{"formula": "Rb₂ZnGeSe₄", "sg": "I-42m", "xc": "GGA-PBEsol", "εs": 9.0}
{"formula": "SrZnC₂O₆", "sg": "R-3", "case": "(10-10) plane strained biaxially by -0.75%", "xc": "SevenNet-l3i5+D3(BJ) (machine-learned potential)", "total energy per atom referenced to zero strain [meV/atom]": 0.472, "⟨σ∥⟩ (tension positive) [GPa]": -0.853}
{"formula": "Zr2TaNbGe2", "sg": "Immm", "case": "+3% biaxial strain in the (001) plane", "xc": "GGA-PBEsol", "lowest zone-center optical phonon frequency (negative if imaginary) [cm-1]": 105.7}
{"formula": "YAgCuIn", "sg": "F-43m", "case": "constrained to the ScAgCuIn lattice", "xc": "GGA-PBEsol", "DOS within ~0.2 eV of EF [states/eV per atom]": 0.312, "average Fermi velocity [10⁵ m/s]": 7.310, "isotropically averaged Drude plasma energy [eV]": 5.022, "ρ × λ (directional average) [10⁻¹⁶ Ω m²]": 14.58}
{"formula": "layered perovskite Sr₂VO₄", "case": "(001) plane strained biaxially by +2%", "xc": "rMS-RPBEl", "DOS within ~0.2 eV of EF [states/eV per atom]": 0.440, "spin polarisation in the vicinity of the Fermi level [%]": 99.74, "largest atomic spin magnetic moment [μB]": 1.012, "total energy per atom referenced to zero strain [meV/atom]": 6.331, "⟨σ∥⟩ (tension positive) [GPa]": 3.082}
{"formula": "Sr2EuCaMg2", "sg": "I4/mmm", "xc": "MACE-MPA-0 (machine-learned potential)", "remark": "not the ground state", "Hill shear modulus [GPa]": 9.70, "E_VRH [GPa]": 24.14, "elastic stiffness coefficient c11 [GPa]": 32.50, "elastic stiffness coefficient c12 [GPa]": 3.77, "elastic stiffness coefficient c13 [GPa]": 13.44, "elastic stiffness coefficient c33 [GPa]": 17.27}
{"formula": "Ge₂SO₃", "sg": "P2₁", "xc": "GGA-PBEsol", "longitudinal wave speed cL in a polycrystal [km/s]": 3.729, "polycrystalline shear wave velocity [km/s]": 2.400, "θD from the mean sound velocity [K]": 303.7}
{"formula": "MgCd₆Se₆Te", "sg": "R3m", "xc": "optB86b-vdW", "remark": "doubtful: it includes the strain energy of another functional's geometry", "ΔEf [eV per atom]": -0.60}
{"formula": "YZnSi", "sg": "I4₁md", "case": "constrained to the LaZnSi lattice", "xc": "HSE", "DOS within ~0.2 eV of EF [states/eV per atom]": 0.353}
{"formula": "BaLa₂Cd", "sg": "P4mm", "xc": "LDA (VWN)", "DOS within ~0.2 eV of EF [states/eV per atom]": 1.386}
{"formula": "Si2Te3S", "sg": "C2", "xc": "GGA-PBEsol", "bulk modulus B0 [GPa]": 18}
{"formula": "PbCdSe₂", "sg": "R-3m", "xc": "GGA-PBEsol", "lowest zone-center optical phonon frequency (negative if imaginary) [cm-1]": 62.96}
{"formula": "sodium hexafluorohafnate", "sg": "P-62m", "xc": "PET-MAD-S 1.6 (machine-learned potential)", "atomic volume [Å^3/atom]": 11.0}
{"formula": "Mg₂HgZn₂Te₅", "sg": "R3m", "xc": "r²SCAN", "electron effective mass m* [m_0]": 0.11}
{"formula": "Na₄AgCl₅", "sg": "R-3m", "xc": "GGA-PBEsol", "εs": 7.0}
{"formula": "RbMgAuS₂", "sg": "Cmme", "xc": "GGA-PBEsol", "lowest zone-center optical phonon frequency (negative if imaginary) [cm-1]": 16.56}